Task: estimate the DFT (r2SCAN) result for tetragonal Hf4ScN5 (space group I4/m, no. 87).
Answer: net magnetization 0.0 Bohr magnetons per atom

Q: What does r²SCAN+U give for Ni3Mn3V4O16 (space group C2) (remark: the magnetic order is undecided)?
A: The net magnetization is 0.4 Bohr magnetons per atom.